Calculated properties

When a sheet of BiVC2 in P3m1 (2 layers) is calculated with LDA (remark: doubtful), the WF is 4.44 eV.
When a (10-10)-oriented surface of hexagonal TaN in P-62m, #189 (12.0 Å thick film) is calculated with PBEsol, the WF is 4.42 eV. Experimentally, TaN (phase not stated) has a work function of 4.3 eV (film, approximate, gate metal).
When a sheet of 3R-NbS2 in R3m (2 layers) is calculated with optB88-vdW (remark: doubtful: the result may have an error that comes from the set-up or the analysis), the WF is 6.33 eV.
We ran LDA on a (100) slab of NiGe (approximately 8 Å thick, with Si on the outermost Ge sites) and found that its WF is 5.01 eV.